{"compound": "Ba3MgZn2", "space_group": "P4/mmm, #123", "method": "r2SCAN", "real part of the dielectric function at 633 nm": -3.3, "optical dielectric constant (imaginary part, 633 nm)": 14}
{"compound": "YAg2Si2", "space_group": "I4/mmm", "method": "r2SCAN", "real part of the dielectric function at 633 nm": 0.64, "optical dielectric constant (imaginary part, 633 nm)": 16}
{"compound": "CaNi4SbP2", "space_group": "P4/mmm, #123", "method": "r2SCAN", "real part of the dielectric function at 633 nm": 0.01, "optical dielectric constant (imaginary part, 633 nm)": 12}
{"compound": "Cu7Al3", "space_group": "C2/m, #12", "method": "r2SCAN", "real part of the dielectric function at 633 nm": -4.3, "optical dielectric constant (imaginary part, 633 nm)": 10}
{"compound": "Ni4PtZn5", "space_group": "P4/mmm, #123", "method": "r2SCAN", "real part of the dielectric function at 633 nm": -7.9, "optical dielectric constant (imaginary part, 633 nm)": 14}
{"compound": "Nb7P4", "space_group": "C2/m, #12", "method": "r2SCAN", "real part of the dielectric function at 633 nm": 0.54, "optical dielectric constant (imaginary part, 633 nm)": 23}
{"compound": "La3CoAl", "space_group": "C2/m, #12", "method": "r2SCAN", "real part of the dielectric function at 633 nm": -1.5, "optical dielectric constant (imaginary part, 633 nm)": 23}
{"compound": "CaCuAg", "space_group": "P21/c, #14", "method": "r2SCAN", "real part of the dielectric function at 633 nm": -11, "optical dielectric constant (imaginary part, 633 nm)": 11}
{"compound": "CaLaGaAl", "space_group": "F-43m, #216", "method": "r2SCAN", "real part of the dielectric function at 633 nm": 1.1, "optical dielectric constant (imaginary part, 633 nm)": 33}
{"compound": "WMo2Cr3", "space_group": "Cmmm", "method": "r2SCAN", "real part of the dielectric function at 633 nm": 7.0, "optical dielectric constant (imaginary part, 633 nm)": 35}
{"compound": "NbCr2B4", "space_group": "Immm", "method": "r2SCAN", "real part of the dielectric function at 633 nm": 0.02, "optical dielectric constant (imaginary part, 633 nm)": 21}
{"compound": "Sr2CuAu4Ge3", "space_group": "P-4m2, #115", "method": "r2SCAN", "real part of the dielectric function at 633 nm": 0.03, "optical dielectric constant (imaginary part, 633 nm)": 18}